r²SCAN+rVV10 predicts that tricarbonyl(1,3-cyclohexadiene)ruthenium adsorbed on a full inhibitor layer of (dimethylamino)trimethylsilane (bound by SiMe3(NMe2) → SiC5H14N* + ½ H2; 1.9 per nm²) on bare Ru(0001) (1.57 nm² cell) (remark: it binds more strongly between the inhibitors) has a shortest H···H distance between the molecule and an inhibitor of 2.17 Å, a height of the precursor's Ru relative to the undisturbed layer's topmost non-H atom of 2.1 Å and a Bader charge of the adsorbate of -0.02 e.

r²SCAN+rVV10 predicts that (cyclopentadienyl)tris(dimethylamido)hafnium adsorbed on a full inhibitor layer of acetic acid (bound by AcOH → C2H3O2* + ½ H2; 7.4 per nm²), less one molecule per cell, on clean (110) facet of W (1.48 nm² periodic slab model) has a shortest H···H distance between the molecule and an inhibitor of 2.25 Å, a height of the precursor's Hf relative to the undisturbed layer's topmost non-H atom of 4.5 Å and a Bader charge of the adsorbate of 0.01 e.

r²SCAN+rVV10 gives pentakis(dimethylamido)tantalum adsorbed on a full inhibitor layer of acetic acid (bound by AcOH → C2H3O2* + ½ H2; 6.7 per nm²) on clean (111) facet of Cu (1.48 nm² periodic slab model) a shortest H···H distance between the molecule and an inhibitor of 2.29 Å, a height of the precursor's Ta relative to the undisturbed layer's topmost non-H atom of 4.5 Å and a Bader charge of the adsorbate of 0.00 e.

r²SCAN+rVV10 predicts that bis(tert-butylimido)bis(dimethylamido)molybdenum adsorbed on a full inhibitor layer of ethanol (bound by EtOH → C2H5O* + ½ H2; 6.7 per nm²), less one molecule per cell, on clean TiN(100) (1.78 nm² periodic slab model) has a shortest H···H distance between the molecule and an inhibitor of 2.09 Å, a height of the precursor's Mo relative to the undisturbed layer's topmost non-H atom of 3.1 Å and a Bader charge of the adsorbate of 0.01 e.

r²SCAN+rVV10 gives bis(ethylcyclopentadienyl)ruthenium adsorbed on a full inhibitor layer of (dimethylamino)trimethylsilane (bound by SiMe3(NMe2) + H* → SiC3H9* + C2H7N; 3.4 per nm²) on a-TiO<sub>2</sub> slab with 4.1 surface OH per nm² (1.46 nm² periodic slab model) (remark: one patch of a glass that a learned potential made) a shortest H···H distance between the molecule and an inhibitor of 2.22 Å, a height of the precursor's Ru relative to the undisturbed layer's topmost non-H atom of 0.9 Å and a Bader charge of the adsorbate of 0.00 e.

r²SCAN+rVV10 gives dimethylbis(methylcyclopentadienyl)hafnium adsorbed on a full inhibitor layer of acetic acid (bound by AcOH + OH* → C2H3O2* + H2O; 6.7 per nm²), less one molecule per cell, on amorphous HfO2 with 6.7 OH per nm² (1.19 nm² cell) (remark: one patch of a glass that a learned potential made) a shortest H···H distance between the molecule and an inhibitor of 2.01 Å, a height of the precursor's Hf relative to the undisturbed layer's topmost non-H atom of 2.2 Å and a Bader charge of the adsorbate of 0.01 e.

r²SCAN+rVV10 predicts that tricarbonyl(1,3-cyclohexadiene)ruthenium adsorbed on a full inhibitor layer of bis(dimethylamino)dimethylsilane (bound by SiMe2(NMe2)2 + H* → SiC4H12N* + C2H7N; 0.7 per nm²) on methylated amorphous SiO2 (a model of SiOCH), with 2.8 Si-CH3 and 1.4 OH per nm² (1.45 nm² cell) (remark: one patch of a glass that a learned potential made; the slab may have a lower form) has a shortest H···H distance between the molecule and an inhibitor of 2.33 Å, a height of the precursor's Ru relative to the undisturbed layer's topmost non-H atom of 0.3 Å and a Bader charge of the adsorbate of 0.00 e.

r²SCAN+rVV10 gives tetrakis(dimethylamido)hafnium adsorbed on a full inhibitor layer of dichlorodimethylsilane (bound by SiMe2Cl2 + H* → SiC2H6Cl* + HCl; 2.6 per nm²) on NH<sub>2</sub>/NH-terminated amorphous Si<sub>3</sub>N<sub>4</sub> (4.3 NH<sub>2</sub>/nm², 4.3 NH/nm²) (1.16 nm² periodic slab model) (remark: one patch of a glass that a learned potential made; the slab has a lower form) a shortest H···H distance between the molecule and an inhibitor of 2.15 Å, a height of the precursor's Hf relative to the undisturbed layer's topmost non-H atom of 2.8 Å and a Bader charge of the adsorbate of 0.01 e.

r²SCAN+rVV10 gives bis(ethylcyclopentadienyl)ruthenium adsorbed on a full inhibitor layer of ethanol (bound by EtOH + OH* → C2H5O* + H2O; 5.6 per nm²) on Cu native-oxide surrogate, Cu<sub>2</sub>O(100) with 5.6 bridging OH per square nanometer (1.43 nm² periodic slab model) a shortest H···H distance between the molecule and an inhibitor of 2.15 Å, a height of the precursor's Ru relative to the undisturbed layer's topmost non-H atom of 3.6 Å and a Bader charge of the adsorbate of 0.01 e.

r²SCAN+rVV10 gives tricarbonyl(trimethylenemethane)ruthenium adsorbed on a full inhibitor layer of acetylacetone (enol) (bound by Hacac → C5H7O2* + ½ H2; 3.3 per nm²) on clean (110) facet of Mo (1.54 nm² periodic slab model) a shortest H···H distance between the molecule and an inhibitor of 2.11 Å, a height of the precursor's Ru relative to the undisturbed layer's topmost non-H atom of 3.0 Å and a Bader charge of the adsorbate of -0.01 e.